{"formula": "CoSi2", "sg": "Fm-3m", "case": "cleavage through a sheet of interstitial C in the (111) plane, fluorite-type structure, 2.05 C per nm² or 1 per 4 primitive cells of the plane, neutral cell, cut between atomic planes 1.53 Å apart, with Si outermost on both sides", "xc": "PBEsol on rescaled r2SCAN geometries", "remark": "not checked against measurements", "change in unrelaxed cleavage energy per C atom with respect to the pristine crystal [eV]": -0.35, "critical stress σc for rigid cleavage, estimated at the r²SCAN peak-stress opening [GPa]": 28.4, "estimated change in peak cohesive stress (σ_max − σ_max,pure)/σ_max,pure at the r2SCAN peak-traction opening [%]": -2.5}